{"formula": "SrNiSn3", "sg": "I4mm, tetragonal", "case": "dilute-limit Se incorporation", "xc": "DFT-r2SCAN", "remark": "it replaces Sn; with a chemical potential of -0.03 eV for the replaced atom", "enthalpy of solution from the pure element [eV]": -1.15}
{"formula": "B20 CoSi", "case": "dilute-limit Sc incorporation", "xc": "DFT-r2SCAN", "remark": "it replaces Si; with a chemical potential of -0.96 eV for the replaced atom", "enthalpy of solution from the pure element [eV]": 0.16}
{"formula": "NiSi", "sg": "Pmmn, orthorhombic", "case": "dilute-limit Sc incorporation", "xc": "DFT-r2SCAN", "remark": "it replaces Si; with a chemical potential of -0.16 eV for the replaced atom", "enthalpy of solution from the pure element [eV]": 0.06}
{"formula": "Ru2B3", "sg": "P63/mmc, hexagonal", "case": "dilute Nb(Ru) center", "xc": "DFT-r2SCAN", "remark": "with a chemical potential of -0.76 eV for the replaced atom", "enthalpy of solution from the pure element [eV]": -0.44}
{"formula": "Pt", "case": "dilute-limit Ni incorporation", "xc": "DFT-r2SCAN", "remark": "it replaces Pt", "enthalpy of solution from the pure element [eV]": -0.41, "enthalpy of dissolution per solute atom at saturation [eV]": 0.01, "change in volume on solute incorporation [Å³ per solute atom]": -3.0, "impurity magnetic moment [μ_B]": 1.2}
{"formula": "delta-AuSn", "sg": "P63/mmc", "case": "dilute Mo solute", "xc": "DFT-r2SCAN", "remark": "it replaces Au; with a chemical potential of -0.21 eV for the replaced atom", "enthalpy of solution from the pure element [eV]": 1.26}
{"formula": "rock-salt TiC", "sg": "Fm-3m", "case": "dilute O solute on C's site", "xc": "DFT-r2SCAN", "remark": "with a chemical potential of -0.93 eV for the replaced atom", "enthalpy of solution from the pure element [eV]": -5.59}
{"formula": "ζ-Mn2N", "case": "dilute-limit Cu incorporation", "xc": "DFT-r2SCAN", "remark": "it replaces Mn; with a chemical potential of -0.04 eV for the replaced atom", "enthalpy of solution from the pure element [eV]": 1.19}